{"compound": "CdSnSTe", "space_group": "R3m", "system": "on the lattice of PbSnSTe", "method": "HSE06", "computed band gap [eV]": 0.58}